First-principles data

[LDA (VWN)] MgHfPtZn (#131): mean density of states in a window of roughly ±0.2 eV centred on EF = 0.470 states/eV per atom
[SG4] Ta3W3Ti2 (#71), external pressure of 16 GPa: mean density of states in a window of roughly ±0.2 eV centred on EF = 1.022 states/eV per atom
[SCAN+rVV10] Ti4MoCu3 (#123), -2.4% axial strain in the [100] direction: mean density of states in a window of roughly ±0.2 eV centred on EF = 0.799 states/eV per atom, spin polarisation of the electronic states near the Fermi level = 4.37 %, maximum spin magnetic moment on a single atom = 0.726 μB
[TM] CoPdN3 (#161), constrained to the CoPdO3 lattice: mean density of states in a window of roughly ±0.2 eV centred on EF = 0.526 states/eV per atom